First-principles data

Crystal; Space group; System; Method; Remark; Result
Mg₄RhPd₂Au(112̄0) surface; R3̄m; slab thickness = 11.1 Å; DFT (r2SCAN); -; near-Fermi-level density of states (DOS, window half-width ≈ 0.2 eV) 0.352 states/eV per atom
FeCo₅Ni₁₂(100) surface; Cmmm; slab thickness = 10.4 Å; DFT-PBEsol; -; "near-Fermi-level density of states (DOS, window half-width ≈ 0.2 eV) 1.135 states/eV per atom; spin polarization P close to the Fermi level -76.02 %; maximum atom-resolved spin moment 2.615 Bohr magnetons"
FeCo₃Ge(010) surface; Cmcm; slab thickness = 14.1 Å; hybrid DFT (HSE06); -; "near-Fermi-level density of states (DOS, window half-width ≈ 0.2 eV) 0.205 states/eV per atom; spin polarization P close to the Fermi level 26.15 %; maximum atom-resolved spin moment 3.208 Bohr magnetons"
Rh4NiZn; C2/m; -; r2SCAN+rVV10; -; near-Fermi-level density of states (DOS, window half-width ≈ 0.2 eV) 1.358 states/eV per atom
PtNi₃Al₆; P3m1; -; DFT (r2SCAN); -; near-Fermi-level density of states (DOS, window half-width ≈ 0.2 eV) 0.214 states/eV per atom
Rh₂AgGa₂(100) surface; P4/mbm; slab thickness = 3.5 Å; optPBE-vdW; -; near-Fermi-level density of states (DOS, window half-width ≈ 0.2 eV) 0.449 states/eV per atom
WCr(001) surface; Imma; slab thickness = 4.3 Å; DFT (r2SCAN); -; near-Fermi-level density of states (DOS, window half-width ≈ 0.2 eV) 1.116 states/eV per atom
MgAg2Cu; -; (110) film, about 11 Å thick, with Cd for the outermost Ag; hybrid DFT (HSE06); -; near-Fermi-level density of states (DOS, window half-width ≈ 0.2 eV) 0.305 states/eV per atom
Ti₃Co₂Al₃(101̄0) surface; P6̄2m; slab thickness = 5.8 Å; TM; -; near-Fermi-level density of states (DOS, window half-width ≈ 0.2 eV) 0.986 states/eV per atom
Ti₃Ni(001) surface; Cmcm; slab thickness = 8.2 Å; HSE12s; -; near-Fermi-level density of states (DOS, window half-width ≈ 0.2 eV) 0.968 states/eV per atom
Pt2AgB; R3m; (11-20) surface, 6.0 Å film; hybrid DFT (HSE06); doubtful; near-Fermi-level density of states (DOS, window half-width ≈ 0.2 eV) 0.196 states/eV per atom
Nb₂Te₃(100) surface; C2/m; slab thickness = 6.2 Å; hybrid DFT (HSE06); -; near-Fermi-level density of states (DOS, window half-width ≈ 0.2 eV) 0.311 states/eV per atom
Ir2Pt; I4/mmm; (100) surface, 8.2 Å film; HSEsol+SOC; -; near-Fermi-level density of states (DOS, window half-width ≈ 0.2 eV) 0.811 states/eV per atom
Ti3MoC3; Cmcm; (001) surface, 10.7 Å film; BEEF-vdW; -; near-Fermi-level density of states (DOS, window half-width ≈ 0.2 eV) 0.345 states/eV per atom
PdNi₅(101̄0) surface; P6̄2m; slab thickness = 15.1 Å; DFT (r2SCAN); -; "near-Fermi-level density of states (DOS, window half-width ≈ 0.2 eV) 1.473 states/eV per atom; spin polarization P close to the Fermi level -80.98 %; maximum atom-resolved spin moment 0.935 Bohr magnetons"
Li3In2; R-3m; -; AM05; -; near-Fermi-level density of states (DOS, window half-width ≈ 0.2 eV) 0.206 states/eV per atom
ordered W₀.₅Mo₀.₅; -; (100) film, approx. thickness 8 Å, Ru instead of the outermost Mo; hybrid DFT (HSE06); -; near-Fermi-level density of states (DOS, window half-width ≈ 0.2 eV) 0.730 states/eV per atom
Ag₃Zn₃Al₂(010) surface; C2/m; slab thickness = 4.6 Å; DFT-PBEsol; -; near-Fermi-level density of states (DOS, window half-width ≈ 0.2 eV) 0.506 states/eV per atom
La₆Co₂Pd; -; (11-20) film, ~14 Å thick ({10-10} of the parent hexagonal lattice); DFT (r2SCAN); -; near-Fermi-level density of states (DOS, window half-width ≈ 0.2 eV) 1.085 states/eV per atom
TaVMo; -; (100) film, about 8 Å thick (on the ordered crystal's own axes); rMS-RPBEl; -; near-Fermi-level density of states (DOS, window half-width ≈ 0.2 eV) 0.860 states/eV per atom
ScHf₅C₆(010) surface; C2/m; slab thickness = 4.9 Å; optB88-vdW; -; near-Fermi-level density of states (DOS, window half-width ≈ 0.2 eV) 0.539 states/eV per atom
La₃IrPt(001) surface; C2/m; slab thickness = 9.4 Å; optB88-vdW; -; near-Fermi-level density of states (DOS, window half-width ≈ 0.2 eV) 0.788 states/eV per atom
VNi₃; P6₃/mmc; -; vdW-DF-cx; -; near-Fermi-level density of states (DOS, window half-width ≈ 0.2 eV) 0.871 states/eV per atom
CaLa₂Te₃; P3̄m1; -; v2-sregTM; -; near-Fermi-level density of states (DOS, window half-width ≈ 0.2 eV) 0.460 states/eV per atom
Co₂PtPd(110) surface; P4/mmm; slab thickness = 9.3 Å; DFT (r2SCAN); -; "near-Fermi-level density of states (DOS, window half-width ≈ 0.2 eV) 0.853 states/eV per atom; spin polarization P close to the Fermi level -67.00 %; maximum atom-resolved spin moment 2.243 Bohr magnetons"
RuCoNi(100) surface; C2/m; slab thickness = 5.2 Å; SOGGA; -; "near-Fermi-level density of states (DOS, window half-width ≈ 0.2 eV) 1.819 states/eV per atom; spin polarization P close to the Fermi level 3.73 %; maximum atom-resolved spin moment 1.537 Bohr magnetons"
Sc4HfCu5; P4/mmm; (101) surface, 9.4 Å film; r2SCAN+SOC; -; near-Fermi-level density of states (DOS, window half-width ≈ 0.2 eV) 0.870 states/eV per atom
SrMgAg₅; -; (100) film, approx. thickness 7 Å, Li instead of the outermost Ag; hybrid DFT (HSE06); -; near-Fermi-level density of states (DOS, window half-width ≈ 0.2 eV) 0.419 states/eV per atom
HfNb₁₁(010) surface; Cmmm; slab thickness = 13.9 Å; DFT-PBEsol; -; near-Fermi-level density of states (DOS, window half-width ≈ 0.2 eV) 1.384 states/eV per atom
Zr4CSb2As; P-3m1; (11-20) surface, 9.0 Å film; HSE12s; -; near-Fermi-level density of states (DOS, window half-width ≈ 0.2 eV) 0.368 states/eV per atom
orthorhombic ruthenium diboride(100) surface; -; slab thickness = 7.1 Å; DFT (r2SCAN); -; near-Fermi-level density of states (DOS, window half-width ≈ 0.2 eV) 0.299 states/eV per atom
Ti₄AlSiC₂; P6̄m2; -; HSE12; -; near-Fermi-level density of states (DOS, window half-width ≈ 0.2 eV) 0.266 states/eV per atom